Formula, Space group, System, Theory, Remark, Result
surface reaction CH3C(C)C(CH2)(CH3)O(ads) + O(ads) → CH3C(C)C(CH)(CH3)O(ads) + OH(ads) on Ru(0001), -, -, rev-vdW-DF2, not checked against measurements, reaction energy with each species adsorbed separately 0.65 eV
anatase TiO2 with 1 Zn for Ti and 1 O vacancy in 12 formula units, -, "lowest arrangement found, stress-free, space group Cm, the ideal anatase cell's axes a ≤ b", PBEsol on r2SCAN+rVV10 geometries, not checked against measurements, mean Born dynamical charge of titanium in the a direction 6.30 e; mean Born charge of titanium in the b direction 5.81 e; average c-axis Born charge of titanium 5.60 e; mean Born dynamical charge of zinc in the a direction 2.74 e; mean Born charge of zinc in the b direction 1.91 e; average c-axis Born charge of zinc 2.79 e
amorphous In-Ga-Zn oxide (In:Ga:Zn = 2:3:1), -, "O atom (bonded to 4 In; 2.93 Å from the defect) at an O vacancy (charge +2; the missing O was bonded to 2 In, 1 Ga and 1 Zn; nearest metals Ga at 1.7 Å, Zn at 2.1 Å, In at 2.4 Å, In at 2.5 Å and In at 3.5 Å)", DFT-r2SCAN, such values missed their lab check; a learned potential made the glass; includes a lasting rearrangement of the glass, ¹⁷O quadrupolar coupling constant C_Q 2.60 MHz; η (EFG) 0.83
aqueous [Cu(C6H15NO3)(H2O)]⁺, -, "roughly tetrahedral, singlet, ligand bound by 2 alcohol OH and 1 amine N, protonated at alcohol O and coordinated alcohol O ×2; ligand, in any protonation state: triethanolamine", B3LYP-D4/C-PCM with no outer waters, -, Cu-N(amino) bond length 2.139 angstrom; shortest bond length from Cu to the ligand's alcohol OH 2.203 Å; longest bond length from Cu to the ligand's alcohol OH 2.250 Å; copper–water bond length 2.047 angstrom
reactant complex (RC) for MoO2Br2 + Si(NH2)(OSiH3)3 → MoO2(NH2)Br + SiBr(OSiH3)3 in the gas phase, -, singlet; second reactant: a molecular model of an amino group on oxide; surface modeled: silicon oxynitride, ωB97X-D3(BJ), -, entropy relative to the separated reactants at 298 K and 1 bar -241.8 J/(mol K); Mo–O bond length (additional bond between the reactants) 2.45 angstrom; Mayer bond order of the additional Mo–O bond between the two reactants 0.15; overall charge on the first reactant's atoms by Hirshfeld (stockholder) partitioning -0.13 e
β-Si3N4, -, "P substitutional on N, at the N site with 3 Si neighbors (average distance 1.74 Å), spin moment 1 μB in the -1 charge state and 0 μB in the -2 charge state, with the -2 charge state in a metastable structure", DD-r2SCAN, one charge is never the lowest (negative U); such values missed their lab check, "E_rel (q = -1, from the q = -2 geometry) 1.98 eV; HR factor, q = -1, starting at the q = -2 geometry 38; energy of the effective phonon mode at charge -1, 1D configuration coordinate for the -1/-2 transition 48 meV; E_rel (q = -2, from the q = -1 geometry) 1.51 eV; HR factor, q = -2, starting at the q = -1 geometry 26; energy of the effective phonon mode at charge -2, 1D configuration coordinate for the -1/-2 transition 52 meV"
one Mo atom on a free-standing octahedral (1T) HfSe2 monolayer missing one Se atom from the upper face and a nearest Se atom from the lower face, -, -, HSE06+rVV10 on r2SCAN+rVV10 geometries, the same calculation in r2SCAN+rVV10 missed its lab check; may not be converged; includes a lasting relaxation of the sheet; the empty opening is metastable, "ΔETS for atom permeation, referenced to the gas-phase atom -2.62 eV; energy at the through-sheet saddle point with respect to an adatom on the defect-free sheet 0.12 eV"
α-cristobalite SiO2(101) with 4.9 single silanols per nm², -, "C atom (in a molecule with no bond to the surface; bonded to 2 H, N and C; one of 2 alike) of intact adsorbed trimethyl(pyrrolidino)silane, coverage 0.61 per nm²", HSE06 ΔSCF on r2SCAN+rVV10 geometries, "its lab check passed, but had no case like this", C 1s XPS peak position on a binding-energy scale zeroed at the adsorbate-free surface's vacuum level and calibrated with one measured line 291.25 eV
YPd2Si2, "I4/mmm, No. 139", r2SCAN-relaxed structure, DFT-PBEsol, -, "ρ₀λ product along a (constant mean free path approximation) 14.6 ×10⁻¹⁶ Ω m²; (ρ₀λ)_c, constant mean free path 7.58 ×10⁻¹⁶ Ω m²; ρ0λ from the directionally averaged conductivity in the constant-mean-free-path approximation 11.2 ×10⁻¹⁶ Ω m²"
gaseous ZrHCl2, -, name: dichlorohydridozirconium, CCSD(T)//ωB97X-D3(BJ), not checked against measurements; a ground state's spin is unsure, electron affinity E(optimized neutral) − E(optimized anion) 1.28 eV; vertical photodetachment energy of the anion 1.45 eV
single interstitial Ga atom in a-Ta2N, -, "initial guess: largest voids, structure relaxed, mean across sites", DFT-r2SCAN, not checked against measurements; a learned potential made the glass, insertion energy relative to bulk Ga -0.23 eV
YIr2Si2, I4/mmm, "(110) top surface, current in that plane and perpendicular to [1-11], single crystal with fully diffuse surfaces", r2SCAN + a Boltzmann size-effect model, not checked against measurements; its bulk resistivity comes from a calculation that missed its lab check, 295 K resistivity of a 5 nm-thick film 33.9 μΩ cm; 295 K resistivity of a 10 nm-thick film 28.0 μΩ cm; 295 K resistivity of a 20 nm-thick film 24.7 μΩ cm
an O vacancy with added 2 H near the interface of HfO2 on Si(001), -, "0.3 Å into the amorphous HfO2 from interface 1, the upper (001) face of Si against HfO2", DFT-HSE06, one site in one model; the defect moves or rebonds away from this site; a nearby site is lower; the passivant doesn't stay bonded at the defect; its depth differs with its charge; not checked against measurements, "passivation energy E_pass vs. molecular H2 (EF = Ev + Eg/2 of Si, exothermic if negative) -0.47 eV"
zincite (ZnO), -, "Zn vacancy neighboring a Cu substitutional on Zn, charge -2, spin 1/2, about Cs symmetry, nucleus: O with 4 Zn at 1.96 to 1.99 Å, 4.87 Å from the atom with the most spin, mean of 2 alike", DFT-HSE06, "the sign means little, as η is near 1", e²qQ/h for ¹⁷O -0.30 MHz; quadrupole asymmetry parameter 0.92
SiF2 adsorbed on Si-terminated MnP-type RhSi(011) (axes b < a < c), -, -, detailed balance with unit sticking on optB88-vdW//rev-vdW-DF2, the same calculation in rev-vdW-DF2 missed its lab check on binding energies, lg(k_des/s⁻¹) at T = 200 °C -8.0; lg(k_des/s⁻¹) at T = 300 °C -3.7; lg(k_des/s⁻¹) at T = 400 °C -0.7
clean Si(001)-2×1, -, "reaction Si3H8(g) → SiH(SiH3)2* + H* (dissociative adsorption) at the two atoms of one dimer (bare Ge and bare Ge), 2.36 nm² cell", rev-vdW-DF2//r2SCAN+rVV10, not checked against measurements, "precursor-state adsorption energy before reaction (negative = bound) -0.76 eV; reaction energy with the separated reactants as the zero of energy, to the product -1.87 eV"
"Hf-doped SnO2 (P42/mnm, 6.25% of Sn sites substituted, 1.7×10²¹ cm⁻³)", -, "periodic neutral impurities, r2SCAN lattice of the undoped host, spin-orbit coupling neglected", DFT-r2SCAN, the same calculation in HSE06 missed its lab check, theoretical dopant-induced band-gap change ΔEg between host-derived band edges 0.238 eV
Si-O bond breaking by HF(aq) in SiO2 modeled as a Si(OSiH3)F2-OSiH3 cluster, -, "4 extra explicit H2O, [etchant] = 1 M, associative alternative to the lowest pathway found", PBE0-D3(BJ)/SMD//B3LYP-D4, this method missed its lab check, Gibbs energy of activation at 25 °C taken as the largest increase from the reactants or any preceding minimum 54.7 kJ mol⁻¹
Al(CH3) adsorbed on Al/Ni-terminated NiAl(110) precovered with 6.4 CH per nm², -, 0.94 nm² cell, optB88-vdW//rev-vdW-DF2, the same calculation in rev-vdW-DF2 missed its lab check on clean surfaces; the layer has a lower arrangement that the search missed, formation energy w.r.t. Al(s) + CH4(g) + H2(g) -0.66 eV; change in adsorption energy relative to the clean surface (positive = weaker binding) -0.27 eV
adsorbed AlCl3 on clean InAs(110), -, 0.64 intact molecules per nm², rev-vdW-DF2//r2SCAN+rVV10, "the same calculation in r2SCAN+rVV10 missed its lab check; counts from the monomer, though the vapour can be largely dimers", "E_slab+ads − E_slab − E_ads,free -1.86 eV"
the gas-phase ion-pair formation e⁻ + ScCl3(OH2) → ScCl2(OH2)⁺ + Cl⁻ + e⁻, -, -, ωB97M-V//ωB97X-D3(BJ), not checked against measurements, thermochemical threshold at 0 K 7.90 eV
W in place of one Si atom 5.4 Å below the Si-terminated C49-TiSi2(021) surface, -, axes a < c < b, r2SCAN+rVV10 on rescaled rev-vdW-DF2 geometries, the same calculation in rev-vdW-DF2 missed its lab check on pure metals; the real surface would probably be partly covered by its own adatoms, E_f(W_Si) with respect to solid W and Si 1.94 eV
monoclinic HfO2, P21/c, "interstitial C, net spin 0 μB at charge 0 and 1 μB at charge -1, in a metastable form at charge 0", DD-r2SCAN, a lower electronic state was found; one charge is never the lowest (negative U); the host also self-traps holes; such values missed their lab check, emission FWHM at 0 K for hole capture in charge state -1 0.60 eV
lone Ir atom on a substrate-free pristine 1H-WS2 single layer, -, "adsorbed state, relaxed", r2SCAN+rVV10, -, Bader charge of Ir 0.15 e; μ_Ir (Hirshfeld) 0.62 Bohr magnetons; N↑ − N↓ 1 Bohr magnetons; shortest Ir–S distance d_min 2.22 angstrom; shortest Ir–W distance d_min 2.67 angstrom
gas-phase dissociative ionization e⁻ + CuCp(CNMe) → Cu(CNMe)⁺ + Cp + 2 e⁻, -, CNMe: methyl isocyanide, B2GP-PLYP-D3(BJ)//ωB97X-D3(BJ), not checked against measurements, thermochemical threshold at 0 K 9.38 eV
c-BN, -, "B self-interstitial, charge 0, spin 1/2, about C2v symmetry, nucleus: B with 1 N at 1.28 Å and 2 B at 1.55 Å, part of the defect, 1.28 Å from the atom with the most spin", DD-PBE0 on HSE06 geometries, -, isotropic hyperfine parameter a for ¹¹B -46.1 MHz; ¹¹B anisotropic hyperfine constant b (A∥ = a + 2b) 17.3 MHz; ¹¹B quadrupolar coupling constant CQ 6.55 MHz; spin density integrated over the atom's Voronoi cell 0.101 electrons
beta-Ga2O3, -, "Cr substitutional on Ga, charge 0, spin 3/2, on the Ga site with 6 O at a mean 2.00 Å, about Cs symmetry, nucleus: O with 2 Ga at 1.83 Å and 1 Cr at 1.96 Å, 1.96 Å from the atom with the most spin", DFT-HSE06, -, p-projected spin magnetization within the atom's PAW sphere 0.006 electrons
YCu2Si2, I4/mmm, "(101) top surface, current along [010], single crystal with fully diffuse surfaces", r2SCAN + a Boltzmann size-effect model, not checked against measurements; its bulk resistivity comes from a calculation that missed its lab check, 295 K resistivity of a 5 nm-thick film 31.1 μΩ cm; 295 K resistivity of a 10 nm-thick film 21.0 μΩ cm; 295 K resistivity of a 20 nm-thick film 15.4 μΩ cm
clean W(110) single-crystal surface, -, "ordered monolayer of the phosphonic acid C12H27O3P (R-PO(OH)2 → RPO3H* + ½ H2, R = dodecyl)", r2SCAN+rVV10 on rev-vdW-DF2 geometries, this kind of calculation missed its lab check, "packing density with the lowest energy per molecule among 3.54, 4.04 and 4.72 4.72 molecules/nm²"
Si-Si oxidation in the SiH2(SiH3)-SiH3 silicon cluster model by H2O2(aq), -, "3 more waters included explicitly, 1 mol dm⁻³ etchant, oxidation proceeds stepwise", PBE0-D3(BJ)/SMD//B3LYP-D4, this method missed its lab check, Gibbs energy of activation at 25 °C taken as the largest increase from the reactants or any preceding minimum 119.3 kJ mol⁻¹; log10 of the reaction rate per bond in 1/s from the Eyring equation at 25 °C with 1 M etchant -8.1
D024 ZrPd3, -, r2SCAN-relaxed structure, LAK + Boltzmann transport with a constant relaxation time, the same calculation in r2SCAN missed its lab check on Hall coefficients for a constant mean free path; a component's sign depends on the scattering that is assumed, "low-field Hall coefficient R0 for H ∥ a at T = 295 K 8.84 ×10⁻¹⁰ m³/C; ordinary weak-field Hall coefficient at 295 K with the field along the c axis (negative for electron-like carriers) 24.4 ×10⁻¹⁰ m³/C; ordinary Hall effect (OHE) coefficient averaged over orientations at 295 K (weak field, negative for electrons) 14.0 ×10⁻¹⁰ m³/C"
polar orthorhombic (Pca21) Hf0.5Zr0.5O2 with Y on 6.25% of the cation sites and compensating vacancies on 1.56% of the O sites, -, "(001) film at +1% biaxial strain, one quasi-random Hf15Zr15Y2O63 cell, uniform polarization reversal with oxygen crossing the cation planes, through Pbcm", r2SCAN+rVV10, not checked against measurements, "switching barrier Eb 150.9 meV per formula unit; end-point energy difference of the switching path (final minus initial) at fixed dopant arrangement 4.0 meV per formula unit; c-axis spontaneous polarization, half the polarization change on switching 67.6 μC/cm2"